Computed values

Within r2SCAN, Mn5PdPt4 (space group Pmmm, orthorhombic) is found to have an electronic density of states N(EF) with SO coupling of 0.09 per eV per atom.
Tb2OSeF2 (space group P63/m) was studied in r2SCAN shifted to the HSE06 gap, where its long-wavelength refractive index equals 2.12, its optical dielectric constant equals 4.51, its RI at 589 nm equals 2.19, its long-wavelength Δn equals 0.104, its Δn(589 nm) equals 0.126 and its Abbe coefficient equals 23.
Sr2Cu6P3 (space group P-62m) was studied in r2SCAN, where its ħω_p equals 2.66 eV, its root-mean-square Fermi velocity equals 5.15 ×10⁵ m/s, its ρ0λ product equals 40.9 ×10⁻¹⁶ Ω m², its minimum plasma frequency equals 1.02 eV, its maximum Drude plasma frequency equals 4.37 eV and its product of bulk resistivity and mean free path (ρ0λ) along the optimal axis equals 15.4 ×10⁻¹⁶ Ω m².
Within r2SCAN+U, YCrWO6 (space group P-31c, trigonal) is found to have an Y 4d orbital occupancy per atom of 1.0, a normalized first moment of the occupied Y 4d projected density of states about the VBM of -3.97 eV, a Cr 3d orbital occupancy per atom of 4.1, a normalized first moment of the occupied Cr 3d projected density of states about the VBM of -2.09 eV, a W 5d orbital occupancy per atom of 2.9 and a normalized first moment of the occupied W 5d projected density of states about the VBM of -5.33 eV.